Calculated properties

Q: What does r²SCAN give for RbNbS2 [P-6m2]?
A: The D_calc is 4.750 g/cm³, the average nearest-neighbor distance is 2.697 Å, the lattice parameter along the a axis is 3.483 Å, the c-axis lattice parameter is 8.067 Å and the average distance from the Rb site to its 14 nearest neighbors is 3.446 Å.

Q: What does r²SCAN give for Zn₇STe₆ [R3̄m]?
A: The D_calc is 6.649 g/cm³, the average nearest-neighbor distance is 2.795 Å, the lattice parameter along the a axis is 3.959 Å, the c-axis lattice parameter is 69.30 Å and the average distance from the Zn site to its 6 nearest neighbors is 2.821 Å.

Task: estimate the r²SCAN result for In₃Ni₂CuMg₃ [P6̄2m].
Answer: D_calc 6.511 g/cm³, average nearest-neighbor distance 2.695 Å, lattice parameter along the a axis 7.430 Å, c-axis lattice parameter 3.192 Å and average distance from the Cu site to its 11 nearest neighbors 2.780 Å

Q: What does r²SCAN give for AlGaAg₂Zr₂ [P6̄m2]?
A: The D_calc is 7.418 g/cm³, the average nearest-neighbor distance is 2.754 Å, the lattice parameter along the a axis is 4.522 Å, the c-axis lattice parameter is 6.255 Å and the average distance from the Ag site to its 11 nearest neighbors is 2.941 Å.

Q: What does r²SCAN give for NiFeP [P4/nmm]?
A: The D_calc is 7.093 g/cm³, the average nearest-neighbor distance is 2.196 Å, the lattice parameter along the a axis is 3.437 Å, the c-axis lattice parameter is 5.766 Å and the d_avg (Ni site to first-shell neighbours) is 2.150 Å.

Task: estimate the r²SCAN result for CuRuTi₂ [P4/mmm].
Answer: D_calc 7.539 g/cm³, average nearest-neighbor distance 2.651 Å, lattice parameter along the a axis 4.318 Å, c-axis lattice parameter 3.075 Å and average distance from the Ti site to its 12 nearest neighbors 2.785 Å

Task: estimate the r²SCAN result for Zn3Ag [P-6m2].
Answer: D_calc 8.417 g/cm³, average nearest-neighbor distance 2.674 Å, lattice parameter along the a axis 2.845 Å, c-axis lattice parameter 8.557 Å and average distance from the Zn site to its 12 nearest neighbors 2.763 Å

Q: What does r²SCAN give for CuZn2Ga [P4/mmm]?
A: The D_calc is 7.715 g/cm³, the average nearest-neighbor distance is 2.501 Å, the lattice parameter along the a axis is 3.343 Å, the c-axis lattice parameter is 5.084 Å and the average distance from the Cu site to its 10 nearest neighbors is 2.640 Å.

Task: estimate the r²SCAN result for In₄S₅Te [C2/m].
Answer: D_calc 5.025 g/cm³, average nearest-neighbor distance 2.602 Å, lattice parameter along the a axis 16.31 Å, unit-cell edge length b 3.906 Å, c-axis lattice parameter 8.067 Å and angle β between the conventional lattice vectors a and c 106.1 °

Task: estimate the r²SCAN result for ZnCdS₂ [I4̄2d].
Answer: D_calc 4.511 g/cm³, average nearest-neighbor distance 2.391 Å, lattice parameter along the a axis 5.661 Å, c-axis lattice parameter 11.12 Å and average distance from the Cd site to its 4 nearest neighbors 2.540 Å

Q: What does r²SCAN+D3(BJ) give for Po₃Se₂S₄ [P1]?
A: The D_calc is 6.052 g/cm³, the average nearest-neighbor distance is 2.398 Å, the lattice parameter along the a axis is 6.483 Å, the unit-cell edge length b is 6.754 Å, the c-axis lattice parameter is 6.988 Å and the mean nearest-neighbour distance of Se is 2.265 Å.

Q: What does r²SCAN+rVV10 give for WHf₂SSe₅ [P3m1]?
A: The D_calc is 7.731 g/cm³, the average nearest-neighbor distance is 2.597 Å, the lattice parameter along the a axis is 3.612 Å, the c-axis lattice parameter is 18.40 Å and the average distance from the W site to its 6 nearest neighbors is 2.583 Å.